First-principles data

optB88-vdW gives BaPbSn₂O₆ (Amm2, no. 38) (+2% equibiaxial strain in (001)) (remark: doubtful: the gap is so narrow that the bands may be crossed or inverted) a theoretical Eg^dir of 0.737 eV.

PBEsol gives TiNbSi₂ (Immm, no. 71) (-0.5% equibiaxial strain in (001)) a maximum distance from Si to its first-shell neighbors of 2.938 Å and a strain perpendicular to the (001) plane of 0.527 %.

r²SCAN+rVV10 predicts that Sc3YB2N6 (Cm) (-3% biaxial strain in the (100) plane) (remark: doubtful) has a hole effective mass mh* harmonically averaged over directions of 1.449 mₑ.

PBE+D3(BJ) predicts that Ga₂S₂Se (P-3m1, no. 164) has a min. optical phonon freq. at Γ (imag. as negative) of -144.2 cm^-1.

PET-OMAD-S (machine-learned potential) predicts that AuGaNBr (R3m) (remark: without LO-TO splitting) has a highest-frequency Γ mode without LO–TO splitting of 662 cm^-1.

r2SCAN predicts that WTiCN (P-3m1, no. 164) (-0.75% equibiaxial strain in (0001)) has a theoretical E_gap of 0.00 eV.

TPSS gives Zr₃CN₂ (C2/m, no. 12) (C2/m ordered phase, 50% dissimilar pairs) an electronic DOS in a window of about ±0.4 eV centered on the Fermi energy of 0.289 states/eV per atom.

PBEsol gives Ru6MoSi6 (P6/mmm) an electronic DOS in a window of about ±0.4 eV centered on the Fermi energy of 0.703 states/eV per atom.